DFT results

PbCd7S8 in Amm2, no. 38, neutral V_Cd center (site 3 of 4), 32-atom simulation cell, with respect to the elemental phases
functional: SCAN+rVV10
remark: doubtful: it includes the strain energy of another functional's geometry
E_form: 2.92 eV